Simulation summary

Q: What does DFT (PBE) give for a sheet of TaS2?
A: The density of states within about 0.2 eV of the Fermi level is 0.736 states/eV per atom and the mean in-plane Young's modulus of the sheet is 103.3 N/m.